First-principles data

According to r²SCAN+rVV10, the reaction [C6H6N]* + HfCp2Me2 → Me* + [C6H6N]Hf(C5H5)2Me* (HfCp2Me2 = bis(cyclopentadienyl)dimethylhafnium) at a full inhibitor layer of aniline (bound by aniline → C6H6N* + ½ H2; 2.7 per nm²) on bare W(110) slab (1.48 nm² cell) (remark: not checked against measurements; from a constrained structure, not a true saddle; its electronic state is in doubt) has a transition-state energy relative to the adsorbed state of 0.04 eV.

At the r²SCAN+rVV10 level, bis(ethylcyclopentadienyl)ruthenium adsorbed on a full inhibitor layer of diethyl sulfide (bound by Et2S → C2H5S* + C2H5*; 2.2 per nm²), less one molecule per cell, on bare TiN(100) (1.78 nm² cell) (remark: not checked against measurements) shows a molecular adsorption energy (negative if bound) of -1.18 eV.

At the rev-vdW-DF2//r²SCAN+rVV10 level, the reaction [C4H9S]* + MoO2Cl2 → Cl* + [C4H9S]MoO2Cl at a full inhibitor layer of butanethiol (bound by BuSH → C4H9S* + ½ H2; 5.0 per nm²), less one molecule per cell, on Mo(110) with a (2×1) array of threefold-coordinated O adatoms at a coverage of 0.5 ML (1.82 nm² cell) (remark: not checked against measurements; from a constrained structure, not a true saddle; the products lie above the transition state; the reference layer relaxed to a lower form; the top may be a constrained point on the way into the layer) shows a TS energy relative to separated reactants of -0.36 eV.

At the r²SCAN+rVV10 level, a full inhibitor layer of butylphosphonic acid (bound by BuPO3H2 → PC4H10O3* + ½ H2) on bare TaN(100), cubic phase, distorted (1.54 nm² cell, 5.2 molecules per nm²) (remark: this method missed its lab check on layers' densities and losses; its electronic state is in doubt; r2SCAN+rVV10's magnetism here may be an artefact) shows a mean ΔE_rxn per molecule of -4.25 eV.

At the ωB97M-V//r²SCAN+rVV10 level, the reaction C8H11O2Si* + H2 → C8H12O2Si + H* at a full inhibitor layer of trimethoxy(phenyl)silane (bound by SiPh(OMe)3 + H* → SiC8H11O2* + CH4O; 1.8 per nm²) on amorphous Al₂O₃ surface bearing 7.2 OH groups per nm² (1.11 nm² cell) (remark: r2SCAN+rVV10 missed its lab check on layers' densities and losses; a higher saddle may lie on the way; one patch of a glass that a learned potential made; the slab has a lower form) shows a transition-state energy relative to the adsorbed state of 2.19 eV and a TS energy relative to separated reactants of 2.07 eV.

At the r²SCAN+rVV10 level, MoF6 adsorbed on germanium (100) surface, 2×1 dimer reconstruction, with one hydrogen atom on each dimer atom (1.28 nm² cell) (remark: an electron probably moves on adsorption) shows a shortest F–Ge distance between the molecule and the surface (F in the molecule, Ge in the surface) of 3.13 Å and a percentage elongation of the most stretched Mo-F bond of the adsorbate of 4 %.

At the transition-state theory on rev-vdW-DF2//r²SCAN+rVV10 level, tetrakis(dimethylamido)hafnium adsorbed on a full inhibitor layer of (dimethylamino)trimethylsilane (bound by SiMe3(NMe2) + H* → SiC3H9* + C2H7N; 3.3 per nm²), less one molecule per cell, on Si₀.₅Ge₀.₅(100) surface in which each Si–Ge dimer has OH on Si and H on Ge, with the OH alternating between the two sides of the row (1.22 nm² cell, gas at 10 Pa) (remark: not checked against measurements; one random arrangement of the alloy; with estimated vibrations) shows a log10 of the equilibrium fractional coverage by the intact molecule at 250 °C, ignoring reactions of -9.9.

At the optB88-vdW//r²SCAN+rVV10 level, the reaction Mo(NtBu)2(NMe2)2 → MoC12H30N4(H)* (in which the surface's Si-H bond parts, with what it took from the surface in brackets; Mo(NtBu)2(NMe2)2 = bis(tert-butylimido)bis(dimethylamido)molybdenum) on silicon (100) surface, 2×1 dimer reconstruction, with one hydrogen atom on each dimer atom (2.36 nm² cell) (remark: r2SCAN+rVV10 missed its lab check on barriers; from a constrained structure, not a true saddle) shows a transition-state energy relative to the adsorbed state of 0.44 eV and a TS energy relative to separated reactants of -0.44 eV.